rhombohedral SrAl2HfO6 (space group R32, no. 155), in the unit cell of BaAl2HfO6
functional: DFT (r2SCAN)
mean distance to the nearest neighbour: 1.989 Å
mean distance from the Sr site to its 12 nearest neighbours: 2.709 Å